First-principles data

| crystal | space group | system | functional | remark | result |
|---|---|---|---|---|---|
| α-GaN | - | complex formed by indium substituting for gallium and fluorine substituting for nitrogen, charge +1, spin 1/2, about Cs symmetry, nucleus: Ga with 4 N at 1.93 to 1.95 Å, 3.26 Å from the atom with the most spin, mean of 2 alike | DD-PBE0 on HSE06 geometries | this charge is never the stable one; the sign means little, as η is near 1 | quadrupole coupling eQVzz/h of ⁶⁹Ga 3.71 MHz |
| beta-Ga$_{2}$O$_{3}$ | C2/m, no. 12 | complex formed by nitrogen substituting for oxygen and chlorine substituting for oxygen, charge +1, spin 1/2, on the O site with 3 Ga at a mean 1.91 Å and the O site with 3 Ga at a mean 1.87 Å, about C1 symmetry, nucleus: Ga with 3 O at 1.83 to 1.86 Å and 1 N at 1.89 Å, 1.89 Å from the atom with the most spin | HSE | - | quadrupole coupling eQVzz/h of ⁶⁹Ga 15.4 MHz; field-gradient asymmetry η 0.31; net spin on the atom (in its Voronoi cell) -0.001 electrons; net s spin on the atom (in its PAW sphere) -0.007 electrons; net p spin on the atom (in its PAW sphere) -0.010 electrons; net d spin on the atom (in its PAW sphere) 0.009 electrons |
| bixbyite In$_{2}$O$_{3}$ | - | complex formed by an oxygen self-interstitial and gallium substituting for indium, charge +1, spin 1/2, on the In site with 6 O at a mean 2.19 Å, about C1 symmetry, nucleus: Ga with 6 O at 1.90 to 2.21 Å, part of the defect, 2.01 Å from the atom with the most spin | DD-PBE0 on HSE06 geometries | - | quadrupole coupling eQVzz/h of ⁶⁹Ga 26.1 MHz; net spin on the atom (in its Voronoi cell) -0.005 electrons |
| rutile SnO$_{2}$ | P4$_{2}$/mnm, no. 136 | complex formed by indium substituting for tin and gallium substituting for tin, charge -1, spin 1/2, about Cs symmetry, nucleus: Ga with 6 O at 1.91 to 2.13 Å, part of the defect, 2.13 Å from the atom with the most spin | HSE | - | quadrupole coupling eQVzz/h of ⁶⁹Ga -8.93 MHz; field-gradient asymmetry η 0.58; net spin on the atom (in its Voronoi cell) -0.007 electrons; net s spin on the atom (in its PAW sphere) -0.002 electrons; net p spin on the atom (in its PAW sphere) -0.005 electrons; net d spin on the atom (in its PAW sphere) -0.001 electrons |
| baddeleyite (ZrO$_{2}$) | - | complex formed by scandium substituting for zirconium and gallium substituting for zirconium, charge -1, spin 1/2, about C1 symmetry, nucleus: Ga with 6 O at 1.92 to 2.11 Å, part of the defect, 2.11 Å from the atom with the most spin | HSE | this charge is never the stable one | quadrupole coupling eQVzz/h of ⁶⁹Ga 20.6 MHz; field-gradient asymmetry η 0.41; net spin on the atom (in its Voronoi cell) -0.007 electrons; net s spin on the atom (in its PAW sphere) -0.003 electrons; net p spin on the atom (in its PAW sphere) -0.006 electrons; net d spin on the atom (in its PAW sphere) -0.001 electrons |
| InGaZnO4 | P2/m | Al on Zn's site next to Li on Zn's site, Ga and Zn ordered in rows, charge +1, spin 1/2, about C1 symmetry, nucleus: Ga with 4 O at 1.84 to 1.89 Å, 2.63 Å from the atom with the most spin | r2SCAN on HSE06 geometries | - | quadrupole coupling eQVzz/h of ⁶⁹Ga -8.26 MHz; net spin on the atom (in its Voronoi cell) -0.005 electrons |